Calculated properties

K₂TlCo₈Te₈ [P4/mmm]; r2SCAN; density: 5.95 g/cm³; energy above competing phases: 110 meV/atom; cohesive energy: 3.35 eV/atom; states at Fermi level: 0.31 per eV per atom
YScZr₂N₄ [R-3m]; r2SCAN; density: 6.22 g/cm³; energy above competing phases: 16 meV/atom; states at Fermi level: 0.24 per eV per atom
TaWO₄ [Cmmm]; r2SCAN+U; density: 9.88 g/cm³; energy above competing phases: 76 meV/atom
KNaMo2O4 [C2/m]; r2SCAN+U; density: 5.12 g/cm³; energy above competing phases: 30 meV/atom